r²SCAN run on Cu2TiZn (Fm-3m) finished: imaginary dielectric function ε2 (interband only) at 3 eV = 11, imaginary dielectric function ε2 (interband only) at 5 eV = 11
r²SCAN shifted to the HSE06 gap run on K6TeO6 (R-3) finished: optical absorption edge at 1 μm⁻¹ (direct transitions only) = 3.98 eV, theoretical optical absorption onset relative to Eg = 0.63 eV, optical absorption edge at 10 μm⁻¹ (direct transitions only) = 4.53 eV, direct absorption coefficient at 589 nm = 0.00 per μm, maximum theoretical PV efficiency for a 0.5-micrometer-thick absorber (direct absorption only) = 0.2 %
r²SCAN run on GeSiZr2 (P2_1/m) finished: minimum germanium–silicon bond distance d_min = 2.52 angstrom, minimum zirconium–silicon bond distance d_min = 2.73 angstrom
r²SCAN run on Ba2CoGa6Ir (R-3m) finished: wavelength at the reflectance minimum = 600 nm, reflectance R(λ_dip) = 48 %
r²SCAN+rVV10 run on Ag3Ba2Sb5 (C2/c), recoil-free γ-ray resonance absorption by antimony-121 finished: average isomer shift relative to InSb = -1.05 mm/s
r²SCAN run on W8Ru (I4/mmm) finished: plasma energy ħω_p = 5.59 eV, root-mean-square Fermi velocity = 5.20 ×10⁵ m/s, ρλ = 8.83 ×10⁻¹⁶ Ω m², minimum plasma frequency = 5.31 eV, largest intraband plasma frequency = 6.13 eV, ρ0λ along the best axis = 7.35 ×10⁻¹⁶ Ω m²
r²SCAN run on NiPd5Sc6 (Immm) finished: V/N = 17.5 A^3/atom
HSE run on AtLiO6Sr2 (C2/m) finished: theoretical bandgap energy = 2.80 eV